DFT results

Calculations on the H interstitial neighboring a lattice vacancy (H(i)–V(Si)) in diamond cubic Si [No. 227] (charge 0, Cs symmetry, local vibrational mode: the highest of 3, mainly a stretch of Si-H) with r2SCAN meta-GGA yield a change in harmonic wavenumber upon deuteration at the defect's H site of -607.7 cm-1, a ν(H)/ν(D) (harmonic, H → D at the defect) of 1.391 and a ²⁸Si→³⁰Si isotope shift of the harmonic frequency for one Si atom 1.49 Å from the defect's H of -2.3 cm-1.

Calculations on the H interstitial neighboring the F interstitial (H(i)–F(i)) in alpha-GaN (charge 0, Cs symmetry, local vibrational mode: the 6th highest of 8, in a phonon gap) with r2SCAN meta-GGA (remark: its lab check passed, but had no case like this) yield a change in harmonic wavenumber upon deuteration at the defect's H site of -53.0 cm-1, a ν(H)/ν(D) (harmonic, H → D at the defect) of 1.113 and an isotopic shift in harmonic frequency on replacing ¹⁴N with ¹⁵N at a site 1.01 Å from the defect's H of -10.4 cm-1.